DFT results

HSE06 hybrid DFT predicts that Tl2PaF7 (space group C2/c) has a calculated band gap of 4.44 eV.
HSE06 hybrid DFT gives CrFe3Sb4 (space group P-3m1, No. 164) a calculated band gap of 0.00 eV.
GW (G0W0@r2SCAN) gives Al2(CN2)3 (space group R-3c) a calculated band gap of 5.55 eV.
r2SCAN meta-GGA gives ordered YGe0.25Si0.75 (space group Pmm2, No. 25) a calculated band gap of 0.00 eV.